Computed values

r2SCAN+rVV10 run on bare Ru(0001), reaction [C2H5S]* + Ru(EtCp)2 → EtCp* + [C2H5S]Ru(EtCp) (Ru(EtCp)2 = bis(ethylcyclopentadienyl)ruthenium) at a full inhibitor layer of ethanethiol (bound by EtSH → C2H5S* + ½ H2; 6.3 per nm²), 1.57 nm² cell (remark: not checked against measurements; a structure isn't fully relaxed; an inhibitor lifts off the surface, over an unknown barrier; from a constrained structure, not a true saddle) finished: ΔETS (vs. separated reactants) = 5.39 eV, barrier height measured from the adsorbed state = 6.10 eV
r2SCAN+rVV10 run on bare W(110), reaction Hf(NMe2)4 → C8H23HfN4* + H* (by C-H scission; Hf(NMe2)4 = tetrakis(dimethylamido)hafnium) at a full inhibitor layer of 1,2,4-triazole (bound by triazole → C2H3N3*; 2.7 per nm²), less one molecule per cell,, 1.48 nm² cell (remark: not checked against measurements) finished: ΔETS (vs. separated reactants) = -1.27 eV, barrier height measured from the adsorbed state = 0.79 eV, shift of the transition-state energy by the inhibitor, inhibited less uninhibited surface, each at its best site = 2.35 eV, reaction energy with the products still adsorbed, referenced to the separated reactants = -2.76 eV
rev-vdW-DF2 on r2SCAN+rVV10 geometries run on hydrogenated amorphous silicon (a-Si:H) containing 10% hydrogen (H₁₂Si₁₀₈ supercell), reaction Si-H + H2O → Si-OH + H2 of one molecule with one Si-H bond, site-averaged over 3 representative bonds (remark: barely checked against measurements; a learned potential made the glass; some cells of the glass have a lower form; probably about 0.2 eV too low, to judge by coupled cluster on molecules) finished: ΔE‡ (relative to the separated gas molecule and glass) = 1.48 eV
rev-vdW-DF2//r2SCAN+rVV10 run on a-Si₃N₄ surface bearing 4.3 NH₂ groups and 4.3 NH groups per nm², reaction N-H* + HfCp(NMe2)3 → N-Hf(C5H5)(NMe2)2* + HNMe2 (HfCp(NMe2)3 = (cyclopentadienyl)tris(dimethylamido)hafnium) at a full inhibitor layer of trichloro(propyl)silane (bound by Si(nPr)Cl3 + H* → SiC3H7Cl2* + HCl; 2.6 per nm²), simulation cell cross-section 1.16 nm² (remark: not checked against measurements; from a constrained structure, not a true saddle; its edge-sharing tetrahedra may be unusually reactive; one patch of a glass that a learned potential made; the slab has a lower form) finished: ΔETS (vs. separated reactants) = 2.90 eV, barrier height measured from the adsorbed state = 3.59 eV, shift of the transition-state energy by the inhibitor, inhibited less uninhibited surface, each at its best site = 3.20 eV
r2SCAN on r2SCAN+rVV10 geometries run on GeS₂ with an amorphous structure, reaction Ge-S + H2O → Ge-OH + H-S of one molecule with one Ge-S bond, for one 2.15 Å Ge–S bond chosen for its low-energy transition state, attacked Ge coordinated by 3 S, leaving S by 2 Ge, Ge–S–Ge angle 105° (remark: barely checked against measurements; a learned potential made the glass; probably about 0.2 eV too low, to judge by coupled cluster on molecules; the attacked bond doesn't fully break) finished: ΔE‡ (relative to the separated gas molecule and glass) = -0.11 eV, activation energy relative to the molecule's lowest-energy state next to the bond = 1.15 eV
r2SCAN+rVV10 run on Si₄₄N₆₂H₂₆ supercell representing amorphous SiN:H with 20 at% H, reaction Si-N + H2S → Si-SH + H-N of one molecule with one Si-N bond, at one 1.79 Å bond picked for a low transition state, for a low product and as typical, with the attacked Si bonded to 1 H and 3 N, and the leaving N to 1 H and 2 Si at angles of 109° and 136° to the bond (remark: barely checked against measurements; the glass is a bond-switching model; probably about 0.2 eV too low, to judge by coupled cluster on molecules; includes a lasting rearrangement of the glass) finished: ΔE‡ (relative to the separated gas molecule and glass) = 0.15 eV
rev-vdW-DF2//r2SCAN+rVV10 run on clean TiN(100), reaction RuO4 → RuO3* + O* at a full inhibitor layer of isopropanol (bound by iPrOH → C3H7O* + ½ H2; 5.0 per nm²), less one molecule per cell,, simulation cell cross-section 1.78 nm² (remark: not checked against measurements; from a constrained structure, not a true saddle; its electronic state is in doubt) finished: ΔETS (vs. separated reactants) = -6.65 eV, shift of the transition-state energy by the inhibitor, inhibited less uninhibited surface, each at its best site = -1.03 eV
ωB97M-V//r2SCAN+rVV10 run on amorphous SiO₂ with 4.1 OH/nm², reaction W(CO)6 → W(CO)5* + CO at a full inhibitor layer of (dimethylamino)trimethylsilane (bound by SiMe3(NMe2) + H* → SiC3H9* + C2H7N; 2.8 per nm²), simulation cell cross-section 1.45 nm² (remark: not checked against measurements; an unconfirmed saddle; one patch of a glass that a learned potential made; the slab has a lower form) finished: ΔETS (vs. separated reactants) = 1.31 eV, barrier height measured from the adsorbed state = 1.92 eV, shift of the transition-state energy by the inhibitor, inhibited less uninhibited surface, each at its best site = 0.90 eV
r2SCAN on r2SCAN+rVV10 geometries run on Si₄₆N₃₂C₂₆H₂₈ model of a-SiCN:H at 21 at% H, reaction Si-N + HF → Si-F + H-N of one molecule with one Si-N bond, one representative 1.73 Å bond, attacked Si coordinated by 2 N and 2 C, leaving N by 3 Si at 121° and 122° to that bond (remark: barely checked against measurements; the glass is a bond-switching model; this glass's gap and easiest reactions may be those of defects; probably about 0.2 eV too low, to judge by coupled cluster on molecules; the highest of 2 saddles; the attacked bond doesn't fully break) finished: ΔE‡ (relative to the separated gas molecule and glass) = 1.25 eV, activation energy relative to the molecule's lowest-energy state next to the bond = 1.48 eV
HSE06-D3(BJ)//r2SCAN+rVV10 run on amorphous Al₂O₃ with 7.2 OH/nm², reaction [C4H12NSi]* + Mo(C6H6)2 → [C4H12NSi]Mo(C6H6)* + C6H6 at a full inhibitor layer of bis(dimethylamino)dimethylsilane (bound by SiMe2(NMe2)2 + H* → SiC4H12N* + C2H7N; 1.8 per nm²), simulation cell cross-section 1.11 nm² (remark: not checked against measurements; a structure isn't fully relaxed; from a constrained structure, not a true saddle; one patch of a glass that a learned potential made; the slab has a lower form; the true top may be higher) finished: ΔETS (vs. separated reactants) = 1.97 eV
r2SCAN+rVV10 run on organosilica glass (SiCOH) with Si:CH3 = 3:2 (model composition Si₂₇C₁₈O₄₅H₅₄), reaction Si-O + HCl → Si-Cl + H-O of one molecule with one Si-O bond, site-averaged over 3 representative bonds (remark: barely checked against measurements; the glass is a bond-switching model; probably about 0.2 eV too low, to judge by coupled cluster on molecules) finished: ΔE‡ (relative to the separated gas molecule and glass) = 1.26 eV, activation energy relative to the molecule's lowest-energy state next to the bond = 1.66 eV
r2SCAN+rVV10 run on amorphous Ta₂O₅ with 4.7 OH/nm², reaction Ru(tmm)(CO)3 → Ru(tmm)(CO)2* + CO (Ru(tmm)(CO)3 = tricarbonyl(trimethylenemethane)ruthenium) at a full inhibitor layer of acetylacetone (enol) (bound by Hacac + OH* → C5H7O2* + H2O; 3.1 per nm²), less one molecule per cell,, simulation cell cross-section 1.27 nm² (remark: not checked against measurements; an unconfirmed saddle; one patch of a glass that a learned potential made; the slab has a lower form) finished: ΔETS (vs. separated reactants) = 0.79 eV, barrier height measured from the adsorbed state = 1.66 eV, shift of the transition-state energy by the inhibitor, inhibited less uninhibited surface, each at its best site = 0.10 eV
optB88-vdW//r2SCAN+rVV10 run on amorphous HfO₂ with 6.7 OH/nm², reaction O-[C5H13O2Si]* + HfCp2Me2 → O-Hf(C5H5)2Me* + [C5H13O2Si]Me* (HfCp2Me2 = bis(cyclopentadienyl)dimethylhafnium) at a full inhibitor layer of trimethoxy(propyl)silane (bound by Si(nPr)(OMe)3 + H* → SiC5H13O2* + CH4O; 2.5 per nm²), less one molecule per cell,, simulation cell cross-section 1.19 nm² (remark: not checked against measurements; an unconfirmed saddle; one patch of a glass that a learned potential made) finished: ΔETS (vs. separated reactants) = 1.03 eV, barrier height measured from the adsorbed state = 2.31 eV
rev-vdW-DF2//r2SCAN+rVV10 run on bare Cu(111), reaction HfCp(NMe2)3 → C11H22HfN3* + H* (by C-H scission; HfCp(NMe2)3 = (cyclopentadienyl)tris(dimethylamido)hafnium) at a full inhibitor layer of pyrrole (bound by pyrrole → C4H4N* + ½ H2; 4.0 per nm²), 1.48 nm² cell (remark: not checked against measurements; an unconfirmed saddle; the inhibitors move aside, over an unknown barrier) finished: ΔETS (vs. separated reactants) = 0.31 eV, barrier height measured from the adsorbed state = 1.14 eV, shift of the transition-state energy by the inhibitor, inhibited less uninhibited surface, each at its best site = 0.66 eV
r2SCAN+rVV10 run on clean (111) surface of platinum, reaction MoO2Cl2 → MoO2Cl* + Cl* at a full inhibitor layer of ethanol (bound by EtOH → C2H5O* + ½ H2; 4.2 per nm²), simulation cell cross-section 1.67 nm² (remark: not checked against measurements; the inhibitors move aside, over an unknown barrier; the reference layer relaxed to a lower form; the top may be a constrained point on the way into the layer) finished: ΔETS (vs. separated reactants) = -0.18 eV, shift of the transition-state energy by the inhibitor, inhibited less uninhibited surface, each at its best site = 1.41 eV
ωB97M-V//r2SCAN+rVV10 run on amorphous Si2N2O with 1.7 NH2, 3.4 OH and 3.4 NH per nm², reaction O-H* + HfCl4 → O-HfCl3* + HCl at a full inhibitor layer of (dimethylamino)trimethylsilane (bound by SiMe3(NMe2) + H* → SiC3H9* + C2H7N; 2.5 per nm²), 1.18 nm² cell (remark: not checked against measurements; from a constrained structure, not a true saddle; its edge-sharing tetrahedra may be unusually reactive; one patch of a glass that a learned potential made; the slab has a lower form) finished: ΔETS (vs. separated reactants) = 1.47 eV, barrier height measured from the adsorbed state = 2.26 eV, shift of the transition-state energy by the inhibitor, inhibited less uninhibited surface, each at its best site = 2.38 eV
HSE06-D3(BJ)//r2SCAN+rVV10 run on Cu₂O(100) model of the Cu native oxide, with 5.6 bridging OH sites per nm², reaction O-[C3H9Si]* + Ru(EtCp)2 → O-Ru(EtCp)* + [C3H9Si]EtCp (Ru(EtCp)2 = bis(ethylcyclopentadienyl)ruthenium) at a full inhibitor layer of (dimethylamino)trimethylsilane (bound by SiMe3(NMe2) + H* → SiC3H9* + C2H7N; 2.8 per nm²), simulation cell cross-section 1.43 nm² (remark: not checked against measurements; from a constrained structure, not a true saddle) finished: ΔETS (vs. separated reactants) = 5.47 eV, barrier height measured from the adsorbed state = 6.23 eV